Simulation summary

- strontium tin bromide SrSnBr₆ [Fm3̄m, no. 225]: LDA mean atomic volume 42 A^3/atom
- ZrTiC2 [P-3m1]: AM05 electronic density of states near the Fermi level (within about 0.2 eV) 0.136 states/eV per atom
- intermetallic Ti₃Mn₂Fe [P4/mmm, no. 123]: PBEsol+SOC net magnetic moment μ 0.2 μB per atom
- Al₂PAs [P4̄m2, no. 115], at 2 gigapascals: WC calculated smallest direct gap 1.306 eV
- In₇PAs₆ [R3m, no. 160], under uniaxial strain of +1% in the [112̄0] direction: r²SCAN lowest ω_opt(Γ) (< 0 if imaginary) 25.86 cm-1
- CdZnSeTe [Cc, no. 9]: TPSSh calculated smallest direct gap 1.645 eV
- intermetallic Sc₂ZrTiCu₈ [I4/mmm, no. 139]: PBEsol K0 131 GPa
- BaIn₂Se₂Te₂ [Cccm, no. 66]: vdW-DF3-opt1 (remark: doubtful) effective mass of electrons 0.31 m_e
- intermetallic LaAgPt₂Zn₂ [Cccm, no. 66], keeping the LaAgPt₂Al₂ lattice: PET-OMAD-S (machine-learned potential) lowest ω_opt(Γ) (< 0 if imaginary) -42.24 cm-1
- yttrium hafnium zirconium nitride Y₄HfZrN₆ [C2/m, no. 12], -3.6% isotropic strain within the (001) plane: TM calculated VBM–CBM gap 0.0 eV
- potassium tungsten oxide K₂WO₄ [Fd3̄m, no. 227]: r²SCAN harmonic average of the effective mass of holes over crystal directions 3.054 m_e
- Ga₄AsP₂Sb [I4̄, no. 82]: GFN1-xTB (tight binding) Hill-averaged shear modulus GH 31.01 GPa, VRH Young's modulus 79.93 GPa, highest Γ-point phonon frequency of the simulation cell 310.9 cm-1, excess enthalpy over a mechanical mixture of I4̄2m Ga₄P₃Sb and I4̄2m Ga₄As₃Sb -9.499 meV/atom, νH 0.289, Vickers hardness predicted by an empirical model 4.683 GPa
- AgInGeO₄ [I4̄, no. 82]: HSE06 calculated smallest direct gap 2.554 eV
- B3 BeSe, +3% isotropic strain within the (001) plane: LDA mean atomic volume 17 A^3/atom
- yttrium sulfide Y₂S₃ [R3̄, no. 148], keeping the Sc₂S₃ lattice: PBEsol lowest ω_opt(Γ) (< 0 if imaginary) 69.70 cm-1, orientationally averaged electronic relative permittivity εr,∞ 7.556, zero-frequency electronic refractive index (directional average) 2.749, birefringence n∥ − n⊥ relative to the optic axis -0.119 [measured: unstrained Y2S3 (P21/m): refractive index 2.61 (at 589 nm)]
- double perovskite Sr₂AlNbO₆: vdW-DF-cx E_f -3.3 eV/atom